Calculated properties

r2SCAN meta-GGA run on CaNd6Sc7Te14 (space group R-3, no. 148) finished: density = 6.21 g/cm³, energy above competing phases = 55 meV/atom, states at Fermi level = 0.53 per eV per atom
r2SCAN meta-GGA run on Li4VO4F (space group Cc, no. 9) finished: density = 2.44 g/cm³, energy above competing phases = 41 meV/atom, cohesive energy = 4.96 eV/atom